{"compound": "BaAgScTe3", "space_group": "No. 63", "method": "r²SCAN+rVV10", "electrons per atom (filled shells, Te 5s)": 1.8, "band centre from the valence band top (filled shells, Te 5s) [eV]": -11.08, "electrons per atom (filled shells, Te 5p)": 4.9, "band centre from the valence band top (filled shells, Te 5p) [eV]": -2.57}
{"compound": "Cs2BaPbBr6", "space_group": "No. 14", "method": "r²SCAN+rVV10", "electrons per atom (filled shells, Pb 6p)": 1.4, "electrons per atom (filled shells, Br 4p)": 5.7, "band centre from the valence band top (filled shells, Br 4p) [eV]": -1.24}
{"compound": "Ni5ZnAl4", "space_group": "No. 123", "method": "r2SCAN meta-GGA", "electrons per atom (filled shells, Ni 3d)": 9.0, "band centre from the Fermi level (filled shells, Ni 3d) [eV]": -2.30, "electrons per atom (filled shells, Zn 3d)": 10, "band centre from the Fermi level (filled shells, Zn 3d) [eV]": -7.52, "electrons per atom (filled shells, Al 3p)": 2.5, "band centre from the Fermi level (filled shells, Al 3p) [eV]": -4.57}
{"compound": "AgGaIBr3", "space_group": "No. 1", "method": "r²SCAN+rVV10", "electrons per atom (filled shells, Ag 4d)": 9.9, "band centre from the valence band top (filled shells, Ag 4d) [eV]": -2.04, "electrons per atom (filled shells, Ga 4s)": 1.0, "band centre from the valence band top (filled shells, Ga 4s) [eV]": -7.33, "electrons per atom (filled shells, Ga 4p)": 1.7, "electrons per atom (filled shells, I 5p)": 5.2}
{"compound": "Mg4Pt2GaAl", "space_group": "P-6m2", "method": "r2SCAN meta-GGA", "electrons per atom (filled shells, Pt 5d)": 9.2, "band centre from the Fermi level (filled shells, Pt 5d) [eV]": -3.80, "electrons per atom (filled shells, Ga 4s)": 1.5, "band centre from the Fermi level (filled shells, Ga 4s) [eV]": -6.68, "electrons per atom (filled shells, Ga 4p)": 3.0, "band centre from the Fermi level (filled shells, Ga 4p) [eV]": -3.05}
{"compound": "Rb2PtC2", "space_group": "P-3m1", "method": "r2SCAN meta-GGA", "electrons per atom (filled shells, Rb 4p)": 6.0, "band centre from the valence band top (filled shells, Rb 4p) [eV]": -11.78, "electrons per atom (filled shells, Pt 5d)": 9.1, "band centre from the valence band top (filled shells, Pt 5d) [eV]": -1.98, "electrons per atom (filled shells, C 2p)": 3.3, "band centre from the valence band top (filled shells, C 2p) [eV]": -3.84}
{"compound": "YFeAl4", "space_group": "No. 11", "method": "r2SCAN meta-GGA", "electrons per atom (filled shells, Y 4d)": 2.3, "band centre from the Fermi level (filled shells, Y 4d) [eV]": -2.39, "electrons per atom (filled shells, Fe 3d)": 7.0, "band centre from the Fermi level (filled shells, Fe 3d) [eV]": -2.08, "electrons per atom (filled shells, Al 3p)": 2.2, "band centre from the Fermi level (filled shells, Al 3p) [eV]": -3.33}
{"compound": "ScHfSnC", "space_group": "No. 164", "method": "r2SCAN meta-GGA", "electrons per atom (filled shells, Sc 3d)": 1.8, "band centre from the Fermi level (filled shells, Sc 3d) [eV]": -2.37, "electrons per atom (filled shells, Hf 5d)": 2.9, "electrons per atom (filled shells, Sn 5s)": 1.5, "band centre from the Fermi level (filled shells, Sn 5s) [eV]": -7.51, "electrons per atom (filled shells, Sn 5p)": 2.8}
{"compound": "In5Bi6", "space_group": "Immm", "method": "r²SCAN+rVV10", "electrons per atom (filled shells, In 5s)": 1.4, "band centre from the Fermi level (filled shells, In 5s) [eV]": -4.67, "electrons per atom (filled shells, In 5p)": 1.7, "electrons per atom (filled shells, Bi 6s)": 1.8, "band centre from the Fermi level (filled shells, Bi 6s) [eV]": -10.73, "electrons per atom (filled shells, Bi 6p)": 3.0}
{"compound": "AgTeOF3", "space_group": "No. 86", "method": "r2SCAN meta-GGA", "electrons per atom (filled shells, O 2p)": 4.9, "band centre from the valence band top (filled shells, O 2p) [eV]": -3.65, "electrons per atom (filled shells, F 2p)": 5.6, "band centre from the valence band top (filled shells, F 2p) [eV]": -4.38}
{"compound": "Fe2AlB2", "space_group": "No. 127", "method": "r2SCAN meta-GGA", "electrons per atom (filled shells, Fe 3d)": 6.9, "band centre from the Fermi level (filled shells, Fe 3d) [eV]": -2.73, "electrons per atom (filled shells, Al 3p)": 2.1, "band centre from the Fermi level (filled shells, Al 3p) [eV]": -5.84, "electrons per atom (filled shells, B 2p)": 2.7, "band centre from the Fermi level (filled shells, B 2p) [eV]": -5.37}
{"compound": "antiperovskite Ti3InC", "space_group": "Pm-3m", "method": "r2SCAN meta-GGA", "electrons per atom (filled shells, Ti 3d)": 2.9, "band centre from the Fermi level (filled shells, Ti 3d) [eV]": -2.14, "electrons per atom (filled shells, In 5s)": 1.2, "band centre from the Fermi level (filled shells, In 5s) [eV]": -6.66, "electrons per atom (filled shells, In 5p)": 2.7, "band centre from the Fermi level (filled shells, In 5p) [eV]": -2.59}
{"compound": "Ba2Zn2In", "space_group": "C2/m", "method": "r2SCAN meta-GGA", "electrons per atom (filled shells, Ba 5p)": 6.0, "band centre from the Fermi level (filled shells, Ba 5p) [eV]": -14.14, "electrons per atom (filled shells, Zn 3d)": 10, "band centre from the Fermi level (filled shells, Zn 3d) [eV]": -7.15, "electrons per atom (filled shells, In 5s)": 1.7, "band centre from the Fermi level (filled shells, In 5s) [eV]": -5.13}
{"compound": "NbSiAs", "space_group": "No. 129", "method": "r2SCAN meta-GGA", "electrons per atom (filled shells, Nb 4d)": 4.4, "band centre from the Fermi level (filled shells, Nb 4d) [eV]": -3.08, "electrons per atom (filled shells, Si 3p)": 2.7, "electrons per atom (filled shells, As 4s)": 1.6, "band centre from the Fermi level (filled shells, As 4s) [eV]": -11.47, "electrons per atom (filled shells, As 4p)": 3.4}
{"compound": "Cr9FeB6", "space_group": "No. 87", "method": "r2SCAN meta-GGA", "electrons per atom (filled shells, Cr 3d)": 5.1, "band centre from the Fermi level (filled shells, Cr 3d) [eV]": -2.74, "electrons per atom (filled shells, Fe 3d)": 6.7, "band centre from the Fermi level (filled shells, Fe 3d) [eV]": -2.99, "electrons per atom (filled shells, B 2p)": 2.6, "band centre from the Fermi level (filled shells, B 2p) [eV]": -4.46}
{"compound": "KNaSeO4", "space_group": "I-4", "method": "r2SCAN meta-GGA", "electrons per atom (filled shells, K 3p)": 6.0, "band centre from the valence band top (filled shells, K 3p) [eV]": -10.92, "electrons per atom (filled shells, Se 4p)": 1.4, "band centre from the valence band top (filled shells, Se 4p) [eV]": -4.64, "electrons per atom (filled shells, O 2p)": 5.0, "band centre from the valence band top (filled shells, O 2p) [eV]": -1.53}
{"compound": "Fe6AlGe", "space_group": "No. 123", "method": "r2SCAN meta-GGA", "electrons per atom (filled shells, Fe 3d)": 6.8, "band centre from the Fermi level (filled shells, Fe 3d) [eV]": -2.70, "electrons per atom (filled shells, Al 3p)": 2.7, "band centre from the Fermi level (filled shells, Al 3p) [eV]": -3.82, "electrons per atom (filled shells, Ge 4s)": 1.5, "band centre from the Fermi level (filled shells, Ge 4s) [eV]": -10.09}
{"compound": "Ca2Au4InAl3", "space_group": "No. 115", "method": "r2SCAN meta-GGA", "electrons per atom (filled shells, Al 3p)": 2.6, "band centre from the Fermi level (filled shells, Al 3p) [eV]": -3.16}
{"compound": "Li2Sr3Zn2P4", "space_group": "No. 164", "method": "r2SCAN meta-GGA", "electrons per atom (filled shells, Zn 3d)": 10, "band centre from the valence band top (filled shells, Zn 3d) [eV]": -7.15, "electrons per atom (filled shells, P 3p)": 4.9, "band centre from the valence band top (filled shells, P 3p) [eV]": -1.84}
{"compound": "Ca2Pd4InSn3", "space_group": "P-4m2", "method": "r2SCAN meta-GGA", "electrons per atom (filled shells, Sn 5s)": 1.5, "band centre from the Fermi level (filled shells, Sn 5s) [eV]": -7.65, "electrons per atom (filled shells, Sn 5p)": 3.0, "band centre from the Fermi level (filled shells, Sn 5p) [eV]": -2.85}
{"compound": "TaMoSb", "space_group": "P4/nmm", "method": "r²SCAN+rVV10", "electrons per atom (filled shells, Ta 5d)": 3.9, "band centre from the Fermi level (filled shells, Ta 5d) [eV]": -2.31, "electrons per atom (filled shells, Mo 4d)": 5.4, "band centre from the Fermi level (filled shells, Mo 4d) [eV]": -2.37, "electrons per atom (filled shells, Sb 5s)": 1.7, "band centre from the Fermi level (filled shells, Sb 5s) [eV]": -9.27}
{"compound": "Ag2InSn", "space_group": "No. 123", "method": "r2SCAN meta-GGA", "electrons per atom (filled shells, Ag 4d)": 9.8, "band centre from the Fermi level (filled shells, Ag 4d) [eV]": -5.15, "electrons per atom (filled shells, In 5s)": 1.3, "band centre from the Fermi level (filled shells, In 5s) [eV]": -5.47, "electrons per atom (filled shells, In 5p)": 2.2, "band centre from the Fermi level (filled shells, In 5p) [eV]": -3.87}
{"compound": "Ba2AgAs3", "space_group": "No. 69", "method": "r²SCAN+rVV10", "electrons per atom (filled shells, Ba 5p)": 6.0, "band centre from the Fermi level (filled shells, Ba 5p) [eV]": -13.72, "electrons per atom (filled shells, Ag 4d)": 9.8, "band centre from the Fermi level (filled shells, Ag 4d) [eV]": -5.37, "electrons per atom (filled shells, As 4s)": 1.8, "band centre from the Fermi level (filled shells, As 4s) [eV]": -10.74}
{"compound": "MoOCl3", "space_group": "No. 14", "method": "r²SCAN+U+rVV10", "electrons per atom (filled shells, Mo 4d)": 3.8, "band centre from the valence band top (filled shells, Mo 4d) [eV]": -4.01, "electrons per atom (filled shells, O 2p)": 4.3, "band centre from the valence band top (filled shells, O 2p) [eV]": -3.99, "electrons per atom (filled shells, Cl 3p)": 5.3, "band centre from the valence band top (filled shells, Cl 3p) [eV]": -2.33}
{"compound": "CoGaTeO6", "space_group": "No. 102", "method": "r²SCAN+U", "electrons per atom (filled shells, Co 3d)": 7.1, "band centre from the valence band top (filled shells, Co 3d) [eV]": -2.30, "electrons per atom (filled shells, Ga 4s)": 0.5, "band centre from the valence band top (filled shells, Ga 4s) [eV]": -6.58, "electrons per atom (filled shells, Ga 4p)": 0.7, "band centre from the valence band top (filled shells, Ga 4p) [eV]": -4.60}
{"compound": "In8Sn3", "space_group": "C2/m", "method": "r2SCAN meta-GGA", "electrons per atom (filled shells, In 5s)": 1.3, "band centre from the Fermi level (filled shells, In 5s) [eV]": -4.55, "electrons per atom (filled shells, In 5p)": 1.7, "band centre from the Fermi level (filled shells, In 5p) [eV]": -3.78, "electrons per atom (filled shells, Sn 5s)": 1.6, "band centre from the Fermi level (filled shells, Sn 5s) [eV]": -6.53}
{"compound": "Sr3GaBi", "space_group": "No. 12", "method": "r²SCAN+rVV10", "electrons per atom (filled shells, Ga 4s)": 1.5, "band centre from the Fermi level (filled shells, Ga 4s) [eV]": -5.72, "electrons per atom (filled shells, Ga 4p)": 2.9, "band centre from the Fermi level (filled shells, Ga 4p) [eV]": -1.32, "electrons per atom (filled shells, Bi 6s)": 1.8, "band centre from the Fermi level (filled shells, Bi 6s) [eV]": -10.31}
{"compound": "Fr2KMnF6", "space_group": "I4/mmm", "method": "r²SCAN+U", "electrons per atom (filled shells, K 3p)": 6.0, "band centre from the valence band top (filled shells, K 3p) [eV]": -11.95, "electrons per atom (filled shells, Mn 3d)": 4.8, "band centre from the valence band top (filled shells, Mn 3d) [eV]": -3.73, "electrons per atom (filled shells, F 2p)": 5.7, "band centre from the valence band top (filled shells, F 2p) [eV]": -3.38}
{"compound": "AgSbCl6", "space_group": "C2/m", "method": "r²SCAN+rVV10", "electrons per atom (filled shells, Ag 4d)": 9.8, "band centre from the valence band top (filled shells, Ag 4d) [eV]": -2.22, "electrons per atom (filled shells, Sb 5s)": 1.3, "band centre from the valence band top (filled shells, Sb 5s) [eV]": -11.08, "electrons per atom (filled shells, Sb 5p)": 2.2, "electrons per atom (filled shells, Cl 3p)": 5.4}
{"compound": "Zr4Al2CN", "space_group": "No. 164", "method": "r2SCAN meta-GGA", "electrons per atom (filled shells, N 2p)": 4.0, "band centre from the Fermi level (filled shells, N 2p) [eV]": -5.25}
{"compound": "Cs2HgPo", "space_group": "No. 225", "method": "r²SCAN+rVV10", "electrons per atom (filled shells, Cs 5p)": 6.0, "band centre from the valence band top (filled shells, Cs 5p) [eV]": -8.60, "electrons per atom (filled shells, Hg 5d)": 10, "band centre from the valence band top (filled shells, Hg 5d) [eV]": -6.49, "electrons per atom (filled shells, Po 6p)": 5.3, "band centre from the valence band top (filled shells, Po 6p) [eV]": -0.32}
{"compound": "MnCo2Al4", "space_group": "R-3m", "method": "r2SCAN meta-GGA", "electrons per atom (filled shells, Mn 3d)": 5.8, "band centre from the Fermi level (filled shells, Mn 3d) [eV]": -2.84, "electrons per atom (filled shells, Co 3d)": 8.1, "band centre from the Fermi level (filled shells, Co 3d) [eV]": -1.63, "electrons per atom (filled shells, Al 3p)": 2.3, "band centre from the Fermi level (filled shells, Al 3p) [eV]": -3.71}